Calculated properties

* Si diffusion along the Σ11 (113)[1-10] symmetric tilt grain boundary in fcc Cu: RPBE (remark: the same calculation in r2SCAN missed its lab check) migration barrier of the Si_Cu–V_Cu complex in the [1-10] direction 0.39 eV, migration barrier of the Si_Cu–V_Cu complex in the [33-2] direction 0.70 eV, Si interstitial(cy) migration barrier along [1-10] 0.90 eV, Si interstitial(cy) migration barrier along [33-2] 1.12 eV
* bare Ru(0001) surface, one impact of a neutral 25 eV H atom, perpendicular impact on a slab at 0 K, lateral offsets of 0.77 Å from an uppermost Ru and 1.30 Å from Ru lying 2.0 Å below the top, depth positive below the highest host atom: r2SCAN molecular dynamics (remark: one trajectory, not a mean; leaves out the loss to the electrons, which may be larger) depth of the incident particle at 0.1 fs -2.71 Å, depth of the incident particle at 1 fs -2.08 Å, depth of the incident particle at 1.9 fs -1.45 Å, depth of the incident particle at 2.8 fs -0.82 Å, depth of the incident particle at 3.8 fs -0.25 Å, depth of the incident particle at 4.8 fs 0.16 Å
* Au_3 cluster on a 1T-SnS2 monolayer, putative global minimum, unreacted with the surface: r2SCAN+rVV10 (remark: this method missed its lab check; a much lower form may have been missed; rests on an intact structure that is metastable against reacting with the surface; the flat form may be barely stable, or a saddle) cluster binding energy per atom vs. separated adatoms on the surface (positive = bound) 0.83 eV, detachment energy of one atom to an isolated adatom 1.56 eV
* pristine Al(111), O atom (bonded to C and Si, and to Al of the surface) of intact adsorbed Si(OEt)4, adsorbate coverage of 0.91 per nm²: RPBE ΔSCF on r2SCAN+rVV10 geometries (remark: not checked against measurements) core-level O 1s binding-energy shift (relative to O bonded to C and Si in gaseous Si(OEt)4, after adding the adsorbate-free surface's work function) 0.00 eV
* near-interface O vacancy complexed with 2 F atoms at o-HfO2(100)/a-SiO2, 0.3 Å deep in the o-phase HfO2, relative to interface 1: TASK (remark: one site in one model; shallow levels aren't counted) q_stable at EF = E_VBM of orthorhombic HfO2 2 e, q_stable at EF = E_CBM of orthorhombic HfO2 0.00 e
* zinc-blende GaAs in F-43m, As on Ga's site next to O on As's site, charge 0, spin 1/2, about C3v symmetry: PBEsol on HSE06 geometries (remark: this charge is never the stable one; the cell is far too small for this state) sum of As atomic spin populations 0.46 electrons, sum of Ga atomic spin populations 0.50 electrons, sum of O atomic spin populations 0.04 electrons
* Si(100)-(2×1), with one Cl on each dimer atom, etch step (*O)2(*SiCl)SiCl + Cl(g) → (*O)2SiCl2 + *SiCl• (Cl• breaking the Si-Si dimer bond; O inserted in two of its back bonds), 1.18 nm² cell: HSE06-D3(BJ)//r2SCAN+rVV10 with a CCSD(T) cluster correction (remark: not checked against measurements; its electronic state is in doubt; without the halogen atom's spin-orbit coupling) reaction energy referenced to the separated reactants -1.91 eV
* unmodified GaN (10-10) surface, ordered monolayer of the phosphonic acid C12H27O3P (R-PO(OH)2 → RPO3H* + H*, R = dodecyl, H* on a surface anion), 3.04 × 10¹⁴ molecules/cm², 1 per cell: rev-vdW-DF2 (remark: not checked against measurements; protons moved, so the layer isn't quite the equation's product) per-molecule reaction energy ΔEr (from the uncoated surface and gaseous reactant, ΔEr < 0 favorable) -6.00 eV, reaction energy per unit area relative to the uncoated surface and gas-phase molecules (negative = favorable) -18.2 eV/nm²
* noncentrosymmetric orthorhombic Pca2₁ polymorph of ZrO2, (011)-oriented film under +3% epitaxial (biaxial) strain, coherent polarization switching through the tetragonal phase: PBEsol (remark: not checked against measurements; the tetragonal structure is distorted) polarisation switching barrier 38.7 meV per formula unit, spontaneous polarisation along c, taken as half the switched charge 44.7 μC/cm²
* InAlP2 (space group P-4m2) in which Mg replaces 6.25% of the Al atoms (6.8×10²⁰ cm⁻³), ordered alloy, neutral dopants in a periodic supercell, undoped r2SCAN lattice parameters, without SOC: TASK on r2SCAN geometries (remark: the same calculation in HSE06 missed its lab check; the band edge that is followed isn't the host's outermost in this method) calculated band-gap change ΔEg for jellium hole doping of the pure host to the same carrier concentration 0.032 eV
* reaction AlI3* → AlI2* + I* on Al/Ir-terminated IrAl(110) precovered with 4.9 I per nm², supercell area of 1.02 nm²: harmonic transition-state theory on optB88-vdW//rev-vdW-DF2 (remark: the same calculation in rev-vdW-DF2 missed its lab check on clean surfaces' barriers; may be too fast, as any rise to the separated fragments isn't counted) log10 of the forward rate coefficient in s⁻¹ at 200 °C 7.5, log10 of the forward rate coefficient in s⁻¹ at 300 °C 8.4, log10 of the forward rate coefficient in s⁻¹ at 400 °C 9.0
* V_O near the a-HfO2/a-Al2O3 interface, 0.9 Å into the amorphous Al2O3 from interface 1, total charge +2, reaction: H in the O vacancy + H on a nearby anion → the vacancy + H2: HSE06 (remark: one path at one site in one model; the vacancy has moved by the end; the reactants have a lower arrangement; not checked against measurements) total-energy change from initial to final state -1.97 eV
* bixbyite In2O3 in Ia-3, C on O's site, net spin 0 μB at charge +6 and 1 μB at charge +5: HISS (remark: it has rearranged away from the named sites; one charge is never the lowest (negative U); an unsure charge correction; this method missed its lab check) (6+/5+) defect level above the top of the valence band 2.20 eV, (6+/5+) defect level below the bottom of the conduction band 1.34 eV
* elementary step Al(CH3)2Cl* → Al(CH3)Cl* + CH3* over the Al termination of Al3Ta(110) in the presence of preadsorbed iodine (5.7 atoms/nm²), supercell area of 1.4 nm²: r2SCAN+rVV10//rev-vdW-DF2 (remark: the same calculation in rev-vdW-DF2 missed its lab check on clean surfaces' barriers; the surface itself rearranges; the saddle is mainly another motion than the bond's breaking) apparent activation barrier, referenced to the gas-phase reactant -0.44 eV
* ZrSiO4 in I41/amd, P on Si's site next to interstitial H, in its lowest form at each charge: HSE06 (remark: the pair may not be bound; not checked against measurements) (2+/0) defect level above the top of the valence band 4.30 eV, shift per unit pressure of the (+2/0) defect level measured from the valence band edge, ET − EV -4 meV/GPa, pressure derivative of the (+2/0) level depth below the conduction-band minimum 31 meV/GPa
* a-In-Ga-O (cation ratio In:Ga = 1:2), Ga atom (bonded to 5 O; 3.68 Å from the defect) at an O vacancy (charge 0; the missing O was bonded to 1 In and 2 Ga; nearest metals Ga at 1.5 Å, In at 1.5 Å, Ga at 2.5 Å, Ga at 3.3 Å and In at 3.4 Å): HSE06 on r2SCAN geometries (remark: such values missed their lab check; a learned potential made the glass) quadrupole interaction constant C_Q of the ⁷¹Ga nucleus 11.1 MHz
* thermal ALD of Ti5Si3 on Si/Ti-terminated Ti5Si3(0001) from Ti(N(CH3)2)2Cl2, then SiH4, then H2, doses: 10 Pa for 2 s then 100 Pa for 10 s then 100 Pa for 10 s, with 5 s purges: a mean-field microkinetic model on rev-vdW-DF2 (worse than guessing on published processes) (remark: this model missed its lab check; growth from the precursor alone may be false; the model has no sink for the precursor's carbon, so any that stays limits growth; no growth of Ti5Si3; that may be false, as this functional puts deposition too far uphill) net Si GPC at 200 °C 0.15 atoms/nm², net Ti GPC at 200 °C 0.082 atoms/nm²
* gaseous RuF6, name: ruthenium hexafluoride: binary-encounter-Bethe (BEB) theory on G0W0 levels//ωB97X-D3(BJ) (remark: not checked against measurements) 15 eV total electron ionisation (EI) cross-section 0.0416 Å², 20 eV total electron ionisation (EI) cross-section 1.39 Å², 30 eV total electron ionisation (EI) cross-section 4.88 Å², 50 eV total electron ionisation (EI) cross-section 8.73 Å², 70 eV total electron ionisation (EI) cross-section 10.4 Å², 100 eV total electron ionisation (EI) cross-section 11.3 Å²
* 3C-gallium(III) phosphide, point defect Ge_P, 0 charge state, S = 1/2, symmetry close to C1: HSE06 (remark: sensitive to the k-mesh) sum of Ga atomic spin populations 0.25 electrons, sum of Ge atomic spin populations 0.26 electrons, sum of P atomic spin populations 0.49 electrons
* alpha-aluminium oxide, Si_Al–H_i complex, overall spin moment 0 μB when the defect charge is 0, 1 μB when it is -1: DD-r2SCAN (remark: such barriers missed their lab check, and real ones can be far lower) Eb (Marcus), electron capture, q = 0 0.07 eV
* molybdenum mononitride in Pnma, Pt impurity, element-rich limits at μi = μi(pure element) or where a vacancy formation energy reaches zero, other compounds neglected: optB86b-vdW on r2SCAN geometries (remark: not checked against measurements; the perfect host can distort, which makes this less sure; this route is in doubt) activation energy for interstitial diffusion at equilibrium under Mo-rich conditions, referenced to the most stable site 6.78 eV, activation energy for interstitial diffusion at equilibrium under N-rich conditions, referenced to the most stable site 7.85 eV
* one nickel atom incorporated substitutionally on the silicon sublattice of TiSi2 (C54 phase) 0.5 Å below the Si/Ti-terminated (131) surface, off-site relaxation of Ni, indices for a cell with a < b < c: RPBE on rescaled rev-vdW-DF2 geometries (remark: the same calculation in rev-vdW-DF2 missed its lab check on pure metals; metastable, as a structure with a displaced host atom lies lower) formation energy of substitutional Ni with respect to elemental solid Si and ferromagnetic bulk Ni 0.31 eV, E_segr from a like site at 4.6 Å depth to this site (negative if exothermic) -0.75 eV
* α-quartz SiO2(0001) slab at a geminal hydroxyl coverage of 9.7 OH/nm², etch step (*O)SiF3 + HF(g) + MeOH(g) → *OH + CH3OH(g) + SiF4(g) (HF breaking the last Si-O back bond, with MeOH as the proton's relay; once the site has reacted with 1 HF), cell area 1.44 nm²: r2SCAN+rVV10 (remark: this method missed its lab check on barriers) energy barrier from the adsorbed reactants to the transition state 1.02 eV, saddle-point energy relative to the separated-reactant asymptote -0.39 eV, backward barrier from the surface-bound products 0.57 eV, maximum energy increase from any state to any later state along the reaction path, counting desorption 1.21 eV
* interstitial hydrogen in amorphous indium tungsten zinc oxide (In:W:Zn = 3:1:2), EF = E_CBM, μ = ½E(H2): HSE06 (relaxed in HSE06) (remark: a learned potential made the glass; not checked against measurements; single trapped electrons weren't searched, and may be lower in hybrids) spread (σ) between samples of the formation energy at the lowest-energy site, charge state +1 0.20 eV, standard deviation across samples of the formation energy at the most stable site in charge state -1 (hydride only for charge -1) 0.18 eV
* bare Au(111), ordered monolayer of the amine C6H7N (R-NH2 → RNH2*, R = phenyl): optB88-vdW on rev-vdW-DF2 geometries (remark: not checked against measurements; without the herringbone reconstruction; a small difference, which magnifies errors; at one density or more, not every molecule is bonded to the surface) reaction energy per additional molecule as coverage goes from 3.43 to 3.92 nm⁻² (negative if favourable) -1.8 eV
* breaking of the Ge-H bond of GeH3-H by HF2⁻ ions accompanied by NH4⁺ in aqueous solution, 1 M pre-complexed etchant, +3 explicit H2O, direct reaction, no adduct formed: ωB97M-V/SMD//B3LYP-D4 (remark: this method missed its lab check; the change with temperature is unreliable; ωB97M-V's barriers for Ge and SiGe are far above those from measured etch rates) activation free energy at 80 °C (largest rise from the reactants or any earlier minimum) 135.3 kJ/mol, log10 of the Eyring rate constant per bond (s⁻¹) at 80 °C and 1 M preassociated etchant -7.1
* Si–O bond scission in Si(CH3)2(OH)-OH, a molecular model of low-k organosilicate glass, via acidic hydrolysis with H3O⁺ in water, associative pathway, 3 additional explicit waters, etchant concentration 1 mol/L: r2SCAN-D4/SMD//B3LYP-D4 (remark: this method missed its lab check; in ωB97M-V/SMD it lies below a neighboring minimum, so is no barrier from that side; probably too high, as the hydronium must stay beside the bond) G_rel of the Si–O bond-forming, H-transfer transition state TS1 (25 °C, zero at separated reactants) 72.7 kJ/mol, free-energy change from the separated reactants to the second transition state (Si–O bond scission accompanied by hydrogen transfer) at 25 °C 71.5 kJ/mol
* the aqueous cleavage of the Ge-S bond of Ge(OH)3-SGeH3 (a cluster model of sulfur-passivated germanium) by HF, 3 further explicit waters, etchant at 1 mol/L, associative path: LC-ωPBE-D3(BJ)/SMD//B3LYP-D4 (remark: this method missed its lab check; no saddle was found, so a constrained structure stands in for it) free energy at 25 °C of the third activated complex (cleavage of the Ge-S bond) with the separated reactants taken as zero 62.9 kJ/mol
* Mn diffusion along the coincidence interface of Cu(111) with bcc Ta(110), matched at 14:10 surface cells, rotated by 10.2°, Ta strained by 3.1% and -2.7%: PBEsol (remark: the same calculation in r2SCAN missed its lab check; an idealized interface) Mn interstitial(cy) migration barrier along [-101] 0.80 eV, Mn interstitial(cy) migration barrier along [1-21] 0.80 eV
* gas-phase abstraction MoH2(EtCp)2 + OH → MoH2(cyclo[C(CH2CH2)CHCHCHCH])(EtCp) + H2O: transition-state theory with Eckart tunneling on ωB97M-V//ωB97X-D3(BJ) (remark: not checked against measurements) log10 of the reaction efficiency k/k_coll at 100 °C in the high-pressure limit -4.1, log10 of the reaction efficiency k/k_coll at 200 °C in the high-pressure limit -4.0, log10 of the reaction efficiency k/k_coll at 300 °C in the high-pressure limit -3.9, log10 of the reaction efficiency k/k_coll at 400 °C in the high-pressure limit -3.8
* pristine Ag(111), ordered monolayer of the carboxylic acid C12H22O2 (R-COOH → RCOO* + ½ H2, R = undec-10-enyl), 4.63 × 10¹⁴ molecules/cm², 1 per cell: BEEF-vdW on rev-vdW-DF2 geometries (remark: not checked against measurements) per-molecule reaction energy ΔEr (from the uncoated surface and gaseous reactant, ΔEr < 0 favorable) -0.67 eV, work function Φ of the uncoated substrate 4.65 eV
* the reaction BH* → B* + H* on Rh(100): harmonic transition-state theory on optB88-vdW//rev-vdW-DF2 (remark: the same calculation in rev-vdW-DF2 missed its lab check on barriers; the saddle is mainly another motion than the bond's breaking) log10 of the forward rate coefficient in s⁻¹ at 200 °C 12.7, log10 of the forward rate coefficient in s⁻¹ at 300 °C 12.7, log10 of the forward rate coefficient in s⁻¹ at 400 °C 12.7, log₁₀(k_−1/s⁻¹), reverse step, per site with θ = 1 for each reacting adsorbate, T = 300 °C 9.7